{"compound": "Ge2 S2 Se1 Sn2 Te1", "space_group": "Pm, #6", "system": "ordering with Pm symmetry, 22% of pairs unlike", "method": "WC", "remark": "doubtful: it includes the strain energy of another functional's geometry", "total energy with respect to the Pm configuration with 67% unlike-atom pairs [meV per atom]": -4.608}